Compound, Space group, Functional, Result
Ca₂Cu₅Zn₁₂ intermetallic, "R3̄m, No. 166", r2SCAN meta-GGA, NN Cu–Zn separation 2.50 angstrom; closest Cu–Cu contact distance 2.54 angstrom; NN Ca–Cu separation 3.06 angstrom
CaRh2GaSn, P4/nmm, r2SCAN meta-GGA, NN Rh–Ga separation 2.46 angstrom; NN Rh–Sn separation 2.59 angstrom; NN Ca–Sn separation 3.33 angstrom
Nd₃CBr₅, "P1̄, No. 2", r²SCAN+rVV10, closest C–C contact distance 1.40 angstrom; NN Nd–C separation 2.30 angstrom; NN Nd–Br separation 2.87 angstrom
BaCa₂Mg intermetallic, "P4mm, No. 99", r2SCAN meta-GGA, NN Ca–Mg separation 3.42 angstrom; NN Ba–Mg separation 3.80 angstrom; closest Ca–Ca contact distance 3.84 angstrom
CaNiIr₂Al₄ intermetallic, "R3̄m, No. 166", r2SCAN meta-GGA, NN Ni–Al separation 2.40 angstrom; NN Ir–Al separation 2.50 angstrom; NN Ca–Al separation 3.14 angstrom
Pu₅Os₃ intermetallic, "I4/mcm, No. 140", r2SCAN meta-GGA, NN Pu–Os separation 2.80 angstrom
Li₂SrCu₂P₂ (lithium strontium copper phosphide), "R3̄m, No. 166", r2SCAN meta-GGA, NN Cu–P separation 2.34 angstrom; NN Li–Cu separation 2.57 angstrom; NN Sr–P separation 3.16 angstrom
Rb₃As₂Cl₉, "P3̄m1, No. 164", r²SCAN+rVV10, NN As–Cl separation 2.34 angstrom; NN Rb–Cl separation 3.50 angstrom
Zr4InC2As, P-6m2, r2SCAN meta-GGA, NN Zr–C separation 2.32 angstrom; NN Zr–As separation 2.75 angstrom; NN Zr–In separation 3.18 angstrom
CsPuVCl6, P312, r²SCAN+U+rVV10, NN V–Cl separation 2.51 angstrom; NN Pu–Cl separation 2.72 angstrom; NN Cs–Cl separation 3.42 angstrom
NiPd3Ge2, Ibam, r2SCAN meta-GGA, NN Ni–Ge separation 2.38 angstrom; NN Pd–Ge separation 2.43 angstrom
CaAuSi (calcium gold silicide), "Imm2, No. 44", r2SCAN meta-GGA, closest Si–Si contact distance 2.54 angstrom; NN Au–Si separation 2.58 angstrom; NN Ca–Au separation 3.01 angstrom; NN Ca–Si separation 3.01 angstrom